Calculated properties

vdW-DF3-opt2 gives tin ditelluride [#164] an E_form of -0.13 eV per atom. r²SCAN+rVV10 predicts that Pb3(BO3)2 [R-3] has an E_form of -1.89 eV per atom. r²SCAN+rVV10 predicts that Zr2PSe2 [R-3m] has a bulk modulus of 50 GPa. DFT-r2SCAN predicts that the (211) surface of CuAl [Pm-3m] has a work function of 4.56 eV.